DFT-HSE06 gives the cubic Tm2O3(110) surface (Ia-3) (terminated by TmO2 over O, 2 Tm, O, TmO2, Tm, 3 O, 2 Tm, 3 O, Tm, TmO2, O, 2 Tm, O, TmO2, Tm and 3 O, from the bulk band edges) (remark: 4f levels left out) a VBM depth below vacuum of 6.1 eV.
DFT-r2SCAN predicts that the tetragonal BeZnGe2As4(001) surface (I-4) (terminated by half a plane of As over ZnGe, from the bulk band edges) has a VBM depth below vacuum of 5.2 eV.
DFT-r2SCAN gives the (100) surface of AlVMoO7 (Pnma) (ending in O over MoO2, from the bulk band edges) a VBM depth below vacuum of 9.0 eV.
r²SCAN+rVV10 gives the (0001) surface of Cs6K3AlSb4 (P63/mmc) (ending in half a plane of Cs over K3AlSb3, from the bulk band edges) a VBM depth below vacuum of 2.2 eV.
DFT-HSE06 gives the (100) surface of Zn4P6N12Se (I-43m) (ending in 2 N over P4Se, from the bulk band edges) a VBM depth below vacuum of 8.3 eV.
DFT-HSE06 predicts that the monoclinic ordered Mg0.75Zn0.25O(11-1) surface (Cm) (terminated by MgZnO2 over Mg2O2, from the bulk band edges) has a VBM depth below vacuum of 6.9 eV.
DFT-HSE06 predicts that the cubic ordered Ga0.25Al0.75N(210) surface (P-43m) (terminated by Ga (out of GaAl) over half a plane of N, half a plane of Al and 2 N, from the bulk band edges) has a VBM depth below vacuum of 5.7 eV.
DFT-r2SCAN gives the (110) surface of half-Heusler LiCdAs (F-43m) (ending in LiCdAs over LiCdAs, from the bulk band edges) a VBM depth below vacuum of 4.3 eV.
DFT-HSE06 gives the (110) surface of Ba2ZnO2F2 (I4/mmm) (ending in half a plane of O over Ba2ZnF2, from the bulk band edges) a VBM depth below vacuum of 4.6 eV.
r²SCAN+rVV10 gives the triclinic AuPS4(101) surface (P-1) (terminated by S over 2 S, from the bulk band edges) a VBM depth below vacuum of 6.0 eV.
DFT-HSE06 predicts that the orthorhombic Sr(VO)2(AsO4)2(011) surface (P212121) (terminated by O3As (out of O5As) over O, As (out of OAs2) and O, from the bulk band edges) has a VBM depth below vacuum of 7.3 eV.
DFT-HSE06 predicts that the hexagonal ZnO(21-30) surface (P63mc) (terminated by ZnO over Zn2O2, from the bulk band edges) has a VBM depth below vacuum of 7.0 eV. In the lab, ZnO (zincite, P63mc) shows an ionisation energy of 7.8 eV (film, nanostructure, nanocrystalline coating, surface not cleaned in vacuum, XPS valence band edge).
DFT-r2SCAN gives the (001) surface of CuZn2AlSe4 (I-42m) (ending in half a plane of Zn over 2 Se, from the bulk band edges) a VBM depth below vacuum of 5.1 eV.
DFT-r2SCAN gives the alpha-BiNbO4(100) surface (terminated by 2 O over NbO2, from the bulk band edges) a VBM depth below vacuum of 6.9 eV.
DFT-HSE06 predicts that the orthorhombic Zn3WN4(001) surface (Pmn21) (terminated by N over Zn3W, from the bulk band edges) has a VBM depth below vacuum of 8.2 eV.
DFT-r2SCAN predicts that the (001) surface of La2MgPtO6 (P21/c) (ending in half a plane of La2O2 over 2 O, from the bulk band edges) has a VBM depth below vacuum of 3.8 eV.
DFT-HSE06 predicts that the (001) surface of KH2PO2 (C2/c) (ending in H over O, from the bulk band edges) has a VBM depth below vacuum of 6.9 eV.
DFT-HSE06 gives the orthorhombic PbVO3Cl(100) surface (Pnma) (terminated by Pb over O, from the bulk band edges) a VBM depth below vacuum of 6.9 eV.
r²SCAN+rVV10 gives the orthorhombic Ba2InAlSe5(130) surface (Cmc21) (terminated by 2 Se over 2 Se, from the bulk band edges) a VBM depth below vacuum of 5.6 eV.
DFT-r2SCAN gives the tetragonal BaMnPF(102) surface (P4/nmm) (terminated by MnF over Ba, from the bulk band edges) a VBM depth below vacuum of 3.2 eV.
DFT-HSE06 predicts that the hexagonal Mg2Sn3O8(11-20) surface (P63mc) (terminated by O over half a plane of Sn2O2 and Mg2SnO4, from the bulk band edges) has a VBM depth below vacuum of 7.8 eV.
DFT-HSE06 gives the monoclinic Sr2SiS4(001) surface (P21/m) (terminated by Sr over S, from the bulk band edges) a VBM depth below vacuum of 4.9 eV.
r²SCAN+rVV10 predicts that the monoclinic SnSiS3(110) surface (P21/c) (terminated by S (out of 3 S) over S, S (out of SnS), Si, Si, S, Sn (out of SnS), 2 S (out of 3 S) and Sn, from the bulk band edges) has a VBM depth below vacuum of 6.3 eV.
DFT-r2SCAN gives the monoclinic ordered CuGaSe1.5S0.5(110) surface (C2) (terminated by Cu over Se, from the bulk band edges) a VBM depth below vacuum of 5.1 eV.